- MnCo<sub>3</sub>Pd [Imm2, #44], biaxial ε<sub>∥</sub> = -3.6%, (010) plane: r²SCAN magnetic moment per atom 1.78 μB per atom
- MgMnSe2 [P-4m2]: AM05 magnetic moment per atom 1.25 μB per atom
- triclinic MnC₁₈N₅H₁₆O₄ [P1̄, no. 2], uniaxially strained by +4.5% along [001]: rVV10 magnetic moment per atom 0.09 μB per atom
- CoCuAuNi<sub>2</sub> [P4mm, #99]: TM magnetic moment per atom 0.51 μB per atom